DFT results

Compound & System & Theory & Remark & Electric quadrupole coupling constant C_Q of the O-17 nucleus [MHz] & Electric-field-gradient (EFG) asymmetry η \\
\hline
amorphous In-Zn oxide (In:Zn = 5:1) & O atom (bonded to 3 In and 1 Zn; 2.91 Å from the defect) at an O vacancy holding one H (charge -1; as H on metal; the missing O was bonded to 4 In; nearest metals In at 1.7 Å, In at 2.4 Å, In at 2.4 Å, In at 2.8 Å and Zn at 3.4 Å) & r2SCAN & such values missed their lab check; a learned potential made the glass; metals trap two of the electrons, and in HSE06 such forms are almost never as stable as charge +1 & -2.24 & 0.70 \\